## Y2Sc2AlN5 (C2/m)
LDA results
theoretical min. direct gap: 0.975 eV